DFT results

Q: What does LDA give for cubic SnTe2 [Fd-3m] (+3% biaxial strain in the (001) plane, other dimensions held) (remark: doubtful)?
A: The strain-induced change in total energy is 11.02 meV per atom.